Relaxed structures from a DFT study of a Si vacancy near the interface of Al2O3 on Si(001)

They can include metastable forms and reference structures, such as a clean host or a free molecule. Learned potentials proposed many of the starting structures, and made any amorphous part.

A periodic cell (Al54H4O93Si103, charge -1, net moment 1 μB), relaxed in HSE06:
254
Lattice="10.8885 0 0 0 10.8885 0 0.0498 0.3116 31.9149" pbc="T T T"
O 10.103 1.952 0.019
O 1.543 4.38 0.047
O 4.185 7.347 0.187
Si 7.965 9.138 0.419
Si 0.327 5.423 0.502
Si 5.201 6.108 0.535
Si 10.794 0.647 0.689
Si 2.643 3.335 0.718
Si 3.251 8.57 0.743
Si 6.914 7.303 1.704
Si 1.494 7.189 1.768
Si 6.185 0.943 1.889
Si 9.57 9.915 1.892
Si 1.543 1.674 1.995
Si 9.779 4.433 2.046
Si 4.159 4.526 1.99
Si 4.478 10.05 2.178
Si 5.449 2.915 3.136
Si 8.234 5.819 3.111
Si 8.076 0.242 3.242
Si 0.063 8.462 3.16
Si 2.711 5.803 3.299
Si 2.84 0.302 3.379
Si 0.079 2.949 3.359
Si 5.601 8.407 3.368
Si 6.878 4.335 4.446
Si 9.489 1.611 4.596
Si 4.134 7.086 4.642
Si 9.59 7.11 4.565
Si 1.402 9.787 4.594
Si 4.151 1.696 4.699
Si 1.421 4.37 4.664
Si 6.917 9.753 4.738
Si 0.009 0.249 5.929
Si 8.2 3.031 5.934
Si 5.51 5.657 5.896
Si 5.517 0.277 6.007
Si 2.776 3.024 6.037
Si 0.04 5.737 5.962
Si 8.283 8.407 6.039
Si 2.779 8.454 5.978
Si 1.381 1.607 7.313
Si 6.882 1.648 7.343
Si 4.174 4.359 7.342
Si 9.576 4.357 7.318
Si 6.863 7.014 7.306
Si 1.429 7.074 7.333
Si 4.134 9.796 7.346
Si 9.623 9.791 7.365
Si 2.747 0.245 8.685
Si 8.25 0.265 8.695
Si 0.031 2.966 8.681
Si 5.504 2.989 8.697
Si 2.801 5.705 8.685
Si 8.219 5.686 8.695
Si 0.084 8.43 8.706
Si 5.503 8.397 8.669
Si 4.129 1.604 10.012
Si 1.425 4.321 10.015
Si 9.588 7.072 10.03
Si 6.886 9.758 10.022
Si 9.589 1.605 10.094
Si 6.875 4.321 10.065
Si 4.161 7.042 10.068
Si 1.421 9.769 10.091
Si 5.529 0.26 11.341
Si 2.76 2.931 11.375
Si 8.192 2.945 11.441
Si 0.061 5.697 11.351
Si 5.555 5.696 11.432
Si 2.784 8.384 11.42
Si 8.231 8.403 11.421
Si 0.049 0.224 11.468
Si 4.183 4.252 12.681
Si 9.566 4.369 12.699
Si 4.209 9.768 12.668
Si 1.427 1.593 12.803
Si 6.841 1.557 12.82
Si 1.402 7.006 12.767
Si 6.929 7.039 12.841
Si 9.546 9.753 12.839
Si 10.859 3.007 14.045
Si 2.837 5.584 13.995
Si 2.878 0.173 14.057
Si 5.549 8.485 14.088
Si 5.464 2.93 14.158
Si 8.294 5.636 14.217
Si 10.898 8.337 14.155
Si 8.163 0.211 14.25
Si 4.177 7.024 15.248
Si 1.464 4.241 15.349
Si 1.472 9.719 15.355
Si 9.515 1.71 15.498
Si 6.857 4.246 15.53
Si 4.123 1.535 15.557
Si 9.625 6.992 15.672
Si 6.798 9.734 15.695
Si 0.483 0.652 16.377
Si 2.167 2.328 16.555
Si 5.718 5.957 16.635
Si 2.695 8.17 16.612
Si 0.538 5.839 16.75
Si 7.974 2.756 17.035
Si 8.004 8.148 17.008
Si 5.621 0.468 17.07
O 1.585 7.054 17.128
O 6.871 6.972 17.258
O 6.993 1.407 17.492
H 0.174 0.37 17.81
H 4.941 5.412 17.765
O 3.606 8.717 17.813
O 2.148 2.372 18.22
O 0.463 5.061 18.193
O 8.551 8.777 18.382
O 8.31 3.35 18.472
O 5.222 0.382 18.701
Al 1.612 0.841 19.276
Al 1.046 3.614 19.256
O 1.463 10.024 19.288
Al 7.046 0.876 19.392
Al 3.737 8.238 19.463
O 8.799 0.591 19.609
O 2.478 4.647 19.637
O 5.429 7.572 19.65
O 0.358 2.028 19.732
O 5.387 4.684 19.82
Al 1.149 6.033 19.756
O 7.91 5.585 19.868
Al 8.656 9.619 19.939
O 2.241 7.456 19.988
Al 7.651 3.745 20.15
Al 6.251 6.112 20.092
O 10.682 7.192 20.097
O 6.588 2.275 20.299
O 6.915 10.147 20.281
Al 4.47 0.202 20.389
Al 0.853 8.761 20.362
O 2.922 1.038 20.468
O 0.229 4.667 20.548
Al 3.896 4.4 20.595
Al 9.839 1.558 20.661
Al 9.112 6.611 20.706
O 4.297 9.399 20.67
O 10.169 9.606 20.831
Al 6.032 8.72 20.957
O 8.066 8.083 21.08
O 9.07 3.093 21.158
O 4.152 2.996 21.621
O 6.126 6.536 21.836
O 5.247 0.691 21.911
Al 2.836 1.87 22.038
O 3.415 5.455 22.031
O 10.566 0.889 22.111
Al 5.864 2.451 22.066
O 6.936 4.005 22.056
Al 10.421 4.437 22.129
O 1.377 9.129 22.121
O 9.071 5.667 22.229
O 1.545 3.092 22.338
Al 10.653 9.966 22.549
O 6.228 9.096 22.726
Al 4.669 6.404 22.793
O 7.376 1.623 22.894
Al 8.19 8.39 22.902
Al 6.681 10.887 22.943
Al 8.338 3.07 22.968
Al 2.174 4.607 22.99
O 0.723 5.573 23.037
Al 7.221 5.518 23.118
O 9.981 8.224 23.179
O 2.149 0.872 23.287
O 3.983 7.903 23.271
O 8.368 10.155 23.284
O 10.089 3.177 23.411
Al 2.413 8.687 23.435
Al 0.474 1.854 23.453
O 5.258 2.642 23.962
O 5.482 5.481 24.018
Al 10.893 6.93 23.965
O 7.65 7.095 23.986
O 7.961 4.287 24.302
Al 4.957 9.123 24.29
O 10.848 10.62 24.278
O 2.972 4.061 24.438
O 5.714 10.762 24.498
O 1.457 7.761 24.61
Al 4.735 4.112 24.723
O 3.181 9.731 24.67
Al 9.191 10.406 24.86
Al 2.017 0.337 25.041
Al 4.978 1.329 25.076
O 0.984 2.012 25.24
O 10.254 6.082 25.363
Al 8.883 4.977 25.595
O 5.692 8.195 25.641
O 3.35 1.473 25.663
Al 7.389 7.594 25.686
O 8.509 9.012 25.756
Al 2.288 3.06 25.857
O 8.644 0.702 26.011
Al 1.932 8.315 26.269
O 5.805 1.893 26.537
O 4.484 4.232 26.497
O 7.73 5.992 26.461
O 1.4 10.097 26.469
O 1.848 4.828 26.573
O 9.908 4.135 26.779
O 3.43 7.318 26.768
Al 0.27 5.619 26.936
Al 7.363 1.274 26.998
Al 3.399 5.586 27.104
O 0.74 7.398 27.249
Al 5.149 7.969 27.396
Al 8.205 9.559 27.451
O 2.688 2.802 27.723
Al 4.715 2.763 27.696
O 7.218 8.117 27.707
Al 0.383 10.731 27.801
Al 9.675 2.832 27.906
O 7.949 2.579 27.959
O 9.901 9.585 28.034
O 7.037 10.784 28.04
O 5.613 6.385 28.232
Al 7.568 6.399 28.213
O 10.632 1.421 28.31
O 4.65 9.324 28.28
O 9.365 6.753 28.629
Al 10.614 7.984 28.598
O 4.36 1.251 28.719
O 0.475 5.096 28.706
Al 2.634 1.46 28.943
Al 1.893 4.102 28.881
O 3.332 5.146 28.872
O 1.776 10.841 28.947
O 5.616 3.626 28.997
Al 5.413 10.672 28.962
O 7.866 5.017 29.386
Al 7.351 3.291 29.503
Al 5.036 5.253 29.452
O 9.746 3.386 29.607
Al 9.75 5.25 29.663
O 1.62 2.633 29.904
O 0.615 8.505 29.93
Al 10.803 2.075 30.278
Al 1.388 9.909 30.434
O 7.348 2.012 30.706
O 5.764 10.795 30.651
O 0.373 0.356 31.072
O 5.473 5.639 31.056
H 8.615 8.774 31.139
O 10.301 5.941 31.157
H 3.477 3.015 31.534
O 2.73 9.773 31.463
Si 6.818 0.722 31.55

A periodic cell (Al54H4O93Si103, charge -2), relaxed in HSE06:
254
Lattice="10.8885 0 0 0 10.8885 0 0.0498 0.3116 31.9149" pbc="T T T"
O 4.229 7.338 0.185
Si 7.984 9.125 0.415
Si 0.242 5.41 0.526
Si 2.652 3.352 0.647
Si 5.245 6.107 0.558
Si 10.817 0.601 0.65
Si 3.284 8.563 0.711
Si 1.51 7.174 1.732
Si 6.966 7.29 1.722
Si 9.539 4.169 1.753
Si 6.2 0.939 1.874
Si 9.595 9.896 1.883
Si 1.511 1.723 1.953
Si 4.14 4.543 1.971
Si 4.49 10.057 2.159
Si 8.368 5.787 3.032
Si 5.46 2.922 3.099
Si 0.086 8.447 3.146
Si 8.104 0.256 3.219
Si 2.847 0.344 3.327
Si 0.034 3.047 3.262
Si 2.71 5.814 3.294
Si 5.624 8.416 3.35
Si 6.924 4.367 4.377
Si 9.531 1.643 4.544
Si 9.599 7.106 4.547
Si 1.409 4.365 4.628
Si 4.155 7.095 4.62
Si 1.422 9.808 4.551
Si 4.165 1.712 4.67
Si 6.939 9.767 4.716
Si 0.022 0.263 5.892
Si 8.211 3.038 5.885
Si 0.055 5.745 5.942
Si 5.541 5.659 5.856
Si 2.795 8.47 5.946
Si 5.53 0.288 5.981
Si 2.782 3.038 6.004
Si 8.303 8.416 6.016
Si 1.395 1.613 7.284
Si 6.899 1.661 7.312
Si 4.192 4.367 7.307
Si 9.583 4.359 7.287
Si 6.879 7.021 7.279
Si 1.444 7.086 7.306
Si 4.15 9.804 7.322
Si 9.638 9.805 7.339
Si 5.518 8.401 8.646
Si 2.758 0.251 8.663
Si 8.262 0.275 8.67
Si 0.04 2.969 8.654
Si 5.516 2.995 8.671
Si 2.819 5.714 8.656
Si 8.23 5.689 8.671
Si 0.096 8.438 8.681
Si 4.142 1.609 9.991
Si 1.438 4.326 9.988
Si 6.885 4.326 10.044
Si 4.173 7.047 10.048
Si 9.6 7.075 10.007
Si 6.9 9.764 10
Si 9.599 1.612 10.075
Si 1.431 9.774 10.071
Si 5.539 0.261 11.324
Si 0.072 5.697 11.33
Si 2.771 2.935 11.356
Si 8.2 2.948 11.425
Si 5.563 5.697 11.417
Si 2.793 8.387 11.403
Si 8.242 8.404 11.403
Si 0.056 0.226 11.45
Si 4.194 4.25 12.672
Si 9.574 4.37 12.684
Si 1.411 7.005 12.749
Si 4.217 9.77 12.656
Si 1.434 1.595 12.787
Si 6.847 1.558 12.808
Si 6.936 7.039 12.827
Si 9.553 9.754 12.824
Si 2.886 0.178 14.046
Si 10.86 3.002 14.034
Si 2.841 5.58 13.982
Si 10.907 8.337 14.138
Si 5.553 8.482 14.078
Si 8.163 0.206 14.24
Si 5.472 2.927 14.158
Si 8.298 5.63 14.205
Si 4.185 7.014 15.238
Si 1.466 4.236 15.337
Si 1.484 9.717 15.34
Si 9.516 1.702 15.491
Si 6.873 4.235 15.534
Si 4.121 1.537 15.562
Si 9.628 6.992 15.651
Si 6.792 9.736 15.691
Si 0.486 0.644 16.364
Si 2.159 2.329 16.562
Si 5.723 5.944 16.631
Si 2.704 8.164 16.601
Si 0.538 5.838 16.732
Si 8.003 8.142 16.989
Si 5.61 0.467 17.086
Si 7.983 2.735 17.053
O 1.585 7.055 17.1
O 6.871 6.968 17.243
O 6.982 1.4 17.505
H 0.168 0.349 17.793
H 4.954 5.396 17.766
O 3.606 8.695 17.815
O 2.121 2.371 18.225
O 0.462 5.062 18.169
O 8.552 8.765 18.359
O 8.346 3.315 18.489
O 5.203 0.381 18.72
Al 1.578 0.833 19.274
Al 0.978 3.613 19.271
O 1.438 10.014 19.283
Al 7.021 0.842 19.422
Al 3.724 8.207 19.465
O 8.772 0.549 19.611
O 0.315 2.01 19.718
O 2.405 4.632 19.693
O 5.409 7.529 19.677
O 5.299 4.68 19.839
Al 1.112 6.022 19.766
O 7.889 5.524 19.899
Al 8.637 9.558 19.938
O 2.22 7.443 19.983
Al 6.228 6.059 20.135
O 10.664 7.187 20.101
Al 7.697 3.696 20.186
O 6.587 2.267 20.307
O 6.906 10.091 20.277
Al 4.412 0.203 20.414
Al 0.834 8.748 20.363
O 2.859 1.031 20.496
O 0.088 4.69 20.5
Al 3.834 4.375 20.643
Al 9.818 1.502 20.665
Al 9.139 6.505 20.745
O 4.27 9.389 20.656
O 10.146 9.57 20.821
Al 5.997 8.695 20.956
O 8.075 8.012 21.083
O 9.086 3.034 21.203
O 4.102 2.955 21.658
O 5.263 0.665 21.894
O 6.132 6.495 21.867
Al 2.675 1.926 22.035
O 10.541 0.825 22.091
Al 5.842 2.439 22.093
O 6.941 3.972 22.076
O 3.412 5.448 22.069
O 1.344 9.116 22.134
O 1.473 3.227 22.204
Al 10.513 4.303 22.161
O 9.094 5.579 22.28
Al 10.588 9.916 22.545
O 6.191 9.06 22.718
Al 4.678 6.376 22.826
O 7.375 1.586 22.898
Al 8.169 8.331 22.896
Al 6.667 10.855 22.914
Al 8.336 3.037 23.005
Al 2.178 4.607 23.034
O 0.721 5.556 23.061
Al 7.226 5.475 23.151
O 9.964 8.198 23.201
O 8.335 10.103 23.243
O 2.029 0.929 23.31
O 3.965 7.869 23.274
Al 2.398 8.652 23.429
O 10.086 3.057 23.482
Al 0.287 1.598 23.644
O 5.313 2.663 23.983
O 5.483 5.453 24.048
Al 10.869 6.891 23.988
O 7.632 7.069 24.014
O 7.966 4.253 24.342
Al 4.944 9.11 24.276
O 10.706 10.689 24.264
O 2.967 3.964 24.44
O 5.744 10.737 24.493
O 1.442 7.75 24.62
O 3.194 9.753 24.583
Al 4.72 4.103 24.78
Al 9.063 10.416 24.852
Al 2.12 0.324 25.07
Al 5.046 1.328 25.067
O 0.971 1.892 25.377
O 10.227 6.06 25.386
O 3.409 1.437 25.572
Al 8.859 4.975 25.64
O 5.621 8.16 25.647
Al 7.33 7.581 25.713
O 8.43 9.028 25.757
Al 2.264 3.017 25.903
O 8.577 0.753 25.972
Al 1.882 8.243 26.305
O 1.41 10.043 26.441
O 4.481 4.291 26.545
O 1.786 4.801 26.501
O 7.69 5.98 26.493
O 5.797 1.906 26.562
O 9.89 4.161 26.856
O 3.358 7.246 26.855
Al 7.348 1.287 27.037
Al 0.271 5.567 26.984
Al 3.26 5.483 27.215
O 0.665 7.364 27.243
Al 5.069 7.932 27.413
Al 8.168 9.541 27.47
O 2.817 2.718 27.614
Al 4.677 2.759 27.711
O 7.172 8.11 27.694
Al 0.393 10.731 27.775
O 7.95 2.584 28.004
Al 9.674 2.845 27.961
O 9.885 9.588 28
O 7.025 10.782 28.057
Al 7.513 6.404 28.244
O 5.588 6.401 28.312
O 4.621 9.326 28.269
O 10.578 1.39 28.361
Al 10.578 7.984 28.596
O 9.283 6.805 28.687
O 4.383 1.259 28.811
O 0.483 5.232 28.824
Al 2.641 1.559 28.909
O 1.797 10.912 28.897
O 5.584 3.638 29.014
O 3.258 5.141 29.037
Al 5.386 10.661 28.984
O 7.844 5.005 29.408
Al 7.293 3.292 29.523
Al 5.009 5.249 29.5
O 9.81 3.429 29.63
Al 9.689 5.294 29.689
Al 1.749 4.474 29.764
O 0.681 8.538 29.838
O 1.612 2.671 29.915
Al 10.806 2.016 30.227
Al 1.478 9.922 30.362
O 7.318 1.993 30.696
O 5.799 10.719 30.666
O 0.455 0.315 31.06
O 5.499 5.604 31.096
O 10.298 6.044 31.144
H 8.63 8.769 31.129
O 2.812 9.74 31.391
Si 6.831 0.692 31.548
H 3.531 3.055 31.483
O 1.638 4.725 31.644
O 10.113 2.159 31.86

A periodic cell (Al54H4O93Si103, charge +2), relaxed in HSE06:
254
Lattice="10.8885 0 0 0 10.8885 0 0.0498 0.3116 31.9149" pbc="T T T"
O 1.532 4.205 0.043
O 4.109 7.293 0.155
Si 0.307 5.216 0.548
Si 5.062 5.996 0.499
Si 2.617 3.16 0.73
Si 3.107 8.461 0.75
Si 10.567 0.928 0.907
O 9.63 2.309 0.942
Si 7.987 8.574 0.975
Si 1.448 6.998 1.818
Si 9.869 3.776 1.875
Si 6.868 6.776 1.871
Si 9.651 9.816 1.919
Si 6.112 0.794 1.98
Si 4.112 4.374 1.984
Si 1.562 1.551 2.109
Si 4.452 9.847 2.161
Si 8.28 5.265 3.076
Si 5.38 2.766 3.19
Si 0.059 8.278 3.214
Si 8.044 0.055 3.272
Si 2.704 5.647 3.335
Si 2.83 0.073 3.405
Si 5.607 8.229 3.388
Si 0.192 2.791 3.556
Si 6.86 4.064 4.533
Si 9.563 6.811 4.491
Si 9.524 1.417 4.649
Si 1.4 9.585 4.649
Si 4.101 1.504 4.729
Si 4.139 6.899 4.673
Si 1.473 4.267 4.787
Si 6.902 9.563 4.772
Si 5.519 5.474 5.928
Si 5.5 0.107 6.036
Si 8.194 2.795 6
Si 0.031 5.593 6.018
Si 8.283 8.158 6.001
Si 2.79 8.272 6.021
Si 0.014 10.932 5.982
Si 2.782 2.85 6.103
Si 9.566 4.184 7.344
Si 6.854 6.842 7.332
Si 1.365 1.442 7.355
Si 6.87 1.447 7.399
Si 4.184 4.19 7.386
Si 1.425 6.918 7.384
Si 4.125 9.632 7.381
Si 9.608 9.565 7.364
Si 2.743 0.093 8.719
Si 0.024 2.812 8.714
Si 5.513 2.83 8.739
Si 2.802 5.542 8.717
Si 8.217 5.527 8.721
Si 5.501 8.24 8.694
Si 0.085 8.277 8.746
Si 8.25 10.95 8.712
Si 4.122 1.462 10.042
Si 1.415 4.175 10.043
Si 9.576 1.444 10.105
Si 6.873 4.179 10.097
Si 4.152 6.897 10.092
Si 9.581 6.923 10.058
Si 1.41 9.634 10.124
Si 6.875 9.601 10.055
Si 5.528 0.126 11.364
Si 2.755 2.799 11.398
Si 0.062 5.565 11.375
Si 2.781 8.253 11.441
Si 8.229 8.266 11.447
Si 8.193 2.802 11.458
Si 5.554 5.568 11.456
Si 0.045 10.986 11.495
Si 4.172 4.134 12.694
Si 9.558 4.246 12.71
Si 4.197 9.648 12.688
Si 6.835 1.436 12.84
Si 1.42 1.477 12.826
Si 1.393 6.891 12.788
Si 6.919 6.923 12.866
Si 9.532 9.637 12.856
Si 2.839 5.483 14.007
Si 10.859 2.904 14.06
Si 5.547 8.386 14.109
Si 2.873 10.955 14.075
Si 5.458 2.824 14.163
Si 8.297 5.534 14.226
Si 10.889 8.236 14.168
Si 8.164 10.995 14.273
Si 4.163 6.937 15.26
Si 1.452 4.163 15.355
Si 1.446 9.635 15.367
Si 9.511 1.623 15.512
Si 6.843 4.166 15.516
Si 4.113 1.445 15.563
Si 9.608 6.912 15.688
Si 6.785 9.652 15.717
Si 0.476 0.575 16.403
Si 2.162 2.26 16.555
Si 5.713 5.874 16.634
Si 2.682 8.101 16.614
Si 0.528 5.774 16.753
Si 7.969 2.71 17.02
Si 7.988 8.078 17.035
Si 5.622 0.411 17.081
O 1.584 6.98 17.161
O 6.868 6.88 17.282
O 6.994 1.362 17.489
H 4.928 5.314 17.749
H 0.166 0.309 17.838
O 3.605 8.698 17.779
O 2.163 2.347 18.215
O 0.434 5.011 18.198
O 8.291 3.347 18.441
O 8.528 8.744 18.399
O 5.23 0.36 18.713
Al 1.641 0.846 19.281
Al 1.084 3.616 19.252
O 1.533 10.026 19.285
Al 7.056 0.896 19.388
Al 3.751 8.279 19.443
O 8.815 0.617 19.599
O 2.525 4.671 19.564
O 5.459 7.636 19.584
Al 1.185 6.053 19.706
O 0.392 2.038 19.755
O 5.454 4.716 19.801
O 7.945 5.631 19.827
Al 8.678 9.651 19.928
Al 6.287 6.177 19.999
O 2.272 7.472 19.985
Al 7.642 3.79 20.104
O 10.712 7.215 20.059
O 6.603 2.301 20.292
Al 0.887 8.773 20.343
O 6.935 10.19 20.319
Al 4.489 0.204 20.396
O 2.952 1.056 20.466
Al 3.935 4.444 20.535
O 0.323 4.695 20.571
Al 9.844 1.598 20.651
Al 9.13 6.672 20.655
O 4.316 9.403 20.694
O 10.211 9.65 20.806
Al 6.058 8.727 20.953
O 9.076 3.147 21.127
O 8.101 8.137 21.069
O 4.178 3.054 21.578
O 6.141 6.637 21.76
O 5.247 0.745 21.919
Al 2.89 1.909 22.011
Al 5.88 2.51 22.027
O 6.95 4.07 22.032
O 3.438 5.511 21.978
O 10.552 0.94 22.134
Al 10.419 4.527 22.104
O 1.403 9.156 22.113
O 9.077 5.742 22.193
O 1.605 3.137 22.347
Al 10.7 10.016 22.522
Al 4.684 6.486 22.715
O 6.256 9.146 22.733
O 7.38 1.694 22.909
Al 8.35 3.143 22.928
Al 2.185 4.69 22.934
Al 8.216 8.456 22.875
Al 6.703 10.945 22.908
O 0.731 5.647 23.038
Al 7.24 5.592 23.058
O 2.161 0.914 23.247
O 10.001 8.301 23.169
O 4.001 7.961 23.274
O 8.393 10.226 23.27
Al 0.51 1.966 23.381
O 10.106 3.265 23.377
Al 2.43 8.731 23.429
O 5.241 2.741 23.916
Al 10.919 7.017 23.945
O 5.504 5.581 23.951
O 7.672 7.152 23.954
O 7.978 4.374 24.282
Al 4.983 9.187 24.261
O 10.923 10.615 24.307
O 2.958 4.204 24.442
O 5.728 10.831 24.481
Al 4.745 4.225 24.649
O 1.474 7.827 24.632
O 3.169 9.768 24.698
Al 9.247 10.417 24.818
Al 2 0.389 24.977
Al 4.99 1.41 24.998
O 0.976 2.079 25.192
O 10.271 6.213 25.373
O 3.362 1.54 25.584
Al 8.876 5.119 25.554
Al 7.407 7.684 25.63
O 5.724 8.311 25.648
O 8.587 9.022 25.703
Al 2.306 3.092 25.751
O 8.626 0.601 26.106
Al 1.984 8.46 26.248
O 4.529 4.395 26.428
O 5.824 2.008 26.468
O 7.753 6.13 26.47
O 1.492 10.245 26.537
O 1.826 4.916 26.668
O 9.864 4.294 26.792
O 3.471 7.466 26.755
Al 0.246 5.806 26.94
Al 7.354 1.379 26.979
Al 3.425 5.733 26.99
O 0.774 7.573 27.311
Al 8.235 9.763 27.313
Al 5.213 8.127 27.41
O 2.778 2.877 27.597
Al 4.726 2.903 27.575
O 7.256 8.316 27.701
Al 0.389 10.88 27.744
Al 9.63 3.023 27.912
O 7.933 2.663 28.005
O 9.915 9.77 27.978
O 7.039 10.926 28.059
O 10.669 1.618 28.174
Al 7.612 6.604 28.198
O 5.688 6.568 28.273
O 4.679 9.42 28.392
Al 1.911 4.277 28.606
Al 10.59 8.196 28.612
O 4.424 1.366 28.703
O 0.434 5.218 28.702
O 9.382 6.937 28.704
O 3.331 5.319 28.766
Al 2.714 1.593 28.863
O 5.575 3.793 28.881
Al 5.476 10.799 28.944
O 1.638 11.103 29.116
O 7.934 5.158 29.329
Al 7.252 3.546 29.409
Al 4.989 5.407 29.368
O 1.728 2.835 29.75
O 9.805 3.431 29.686
Al 9.775 5.381 29.67
Al 0.114 2.161 29.917
O 0.329 8.822 30.07
Al 1.175 10.174 30.582
O 5.904 11.088 30.659
O 7.135 2.585 30.875
O 5.411 5.59 31.018
O 0.088 0.875 31.182
O 10.281 5.912 31.246
Si 6.461 1.349 31.568
H 3.424 2.742 31.583
O 2.457 9.815 31.649
H 7.3 9.512 31.76
